Computed values

formula	symmetry	system	theory	remark	result
(2 1 1) Th3P4-type Nd3Se4 surface	-	-	r²SCAN+rVV10	-	surface energy 0.78 J/m²
Pd8Ge	I4/mmm	(301) surface	RPBE	-	adsorption energy of H by RPBE -0.38 eV
(1 1 1) CaBi2Se4 surface	P2/m	-	r2SCAN	-	surface energy 0.28 J/m²
(1 1 0) Y16CuZn7S32 surface	P-43m	-	r2SCAN	-	surface energy 0.71 J/m²
AgSn2Te3	Immm	(112) surface	r²SCAN+rVV10	-	surface energy 0.46 J/m²
Ca9Sn3O2	P4/mmm	-	r²SCAN+rVV10	-	formation energy -1.47 eV per atom
GeTe	Cmcm	(061) surface	r²SCAN+D4	-	surface energy 0.23 J/m²
(0 0 1) BiIn4Te3 surface	I4/mmm	-	RPBE	-	surface energy 0.14 J/m²
(0 0 1) RbSn3As3 surface	Pnma	-	r²SCAN+rVV10	-	surface energy 0.34 J/m²
Zr2Ir	I4/mcm	elements: metals	PBEsol	-	energy of the cheapest swap of two unlike atoms 2.49 eV
BiSbTe	Pnma	-	r²SCAN+rVV10	-	formation energy -0.09 eV per atom
CrGeSbO6	P4_2nm	-	the spin-polarised Bethe-Salpeter equation (on G0W0's levels from HSE06)	-	energy of the lowest d-d exciton by the Bethe-Salpeter equation 2.01 eV
NbRe	Cmmm	isolated Rh impurity	r2SCAN	-	heat of solution of Rh 0.28 eV; heat of solution of Rh at saturation 0.91 eV; change of volume by one atom of Rh -0.5 Å³
rubidium tetrafluoroferrate(III)	P4/mmm	-	r²SCAN+U	-	density 3.71 g/cm³; energy above competing phases 18 meV/atom
antiperovskite Nd3TlN	-	-	r2SCAN	-	density 8.54 g/cm³; energy above competing phases -95 meV/atom; states at Fermi level 0.35 per eV per atom
La2C2Te	C2/c	He at an interstitial site	r2SCAN	-	binding energy of one added He atom -0.98 eV; volume that one added He atom takes up 6.4 Å³; change of the cell's net moment with one He atom added 0.00 μB
Hg2Ge2As3P	C2	-	r²SCAN+rVV10	-	flatness of the equilibrium shape 1.04; share of the equilibrium shape on its main form of face 19 %
(01-15) Zr2Ti3Os surface	R-3m	-	r2SCAN	-	work function 3.61 eV
Pb24O23Se	Amm2	-	HSE06+D3	-	calculated band gap 1.89 eV
Fe5Ni7	C2/m	(312) surface	r2SCAN	on (312), next to Fe and Ni	energy of CH4's fragments side by side in r2SCAN 0.31 eV
(2 1 1) A15 niobium-germanium surface	Pm-3n	-	r2SCAN	-	surface energy 1.99 J/m²
CuPtSbS2	Cmc21	(010) surface	the study of adsorption in HSE06 (starting from r²SCAN+rVV10's structures)	-	adsorption energy of CO by HSE06 -0.66 eV
La4Pt3Te	Cmcm	-	r2SCAN	-	volume 27.6 Å³ per atom
CsK2Sc(PO4)2	P-3m1	-	r2SCAN	-	electronic permittivity by r2SCAN 2.87
MgPt5	Cmmm	B at an interstitial site	r2SCAN	-	binding energy of one added B atom 0.39 eV; volume that one added B atom takes up 10.8 Å³; change of the cell's net moment with one B atom added 0.00 μB
m-zirconia	-	Cl at an interstitial site	r2SCAN	-	binding energy of one added Cl atom -4.11 eV; volume that one added Cl atom takes up 8.6 Å³; change of the cell's net moment with one Cl atom added 1 μB
Na2PdBr6	P2_1/c	-	HSE06	-	calculated band gap 1.85 eV
(1 3 1) ZrTi5N6 surface	C2/m	-	the study of adsorption in HSE06 (starting from r²SCAN's structures)	-	adsorption energy of H by HSE06 -0.15 eV; adsorption energy of OH by HSE06 -1.567 eV; adsorption energy of H less that of OH by HSE06 1.41 eV
(1 1 0) ZrSnO4 surface	Cmmm	-	r2SCAN	-	surface energy 1.37 J/m²
(1 0 5) Ta3W2 surface	I4/mmm	-	PBEsol	-	work function 4.86 eV
K2Mg3SiP4	Ibam	(001) surface	r2SCAN	may be polar	surface energy 0.79 J/m²
Sn8O8(TeO4)(SO4)7	C2	-	r²SCANh	-	magnetic moment 0.00 μB per atom